formula & space group & system & theory & remark & surface energy relative to the bulk and H2 molecules [J/m²] \\
\hline
Ge(111) & - & 6.6 Å slab, dangling bonds saturated with H & PBE+D3(BJ) & doubtful: it includes the strain energy of another functional's geometry & 0.421 \\
orthorhombic ordered Si₀.₅Ge₀.₅(100) & Pmma & 5.9 Å slab, dangling bonds saturated with H & PET-OMat-S (machine-learned potential) & - & 0.152 \\
diamond cubic Si & Fd-3m & (001) surface, 8.2 Å film, hydrogen-capped & r2SCAN+rVV10 & doubtful: it includes the strain energy of another functional's geometry & 0.611 \\
2H-SiC(11-20) & - & 6.2 Å slab, dangling bonds saturated with H & GGA-PBEsol & - & 0.015 \\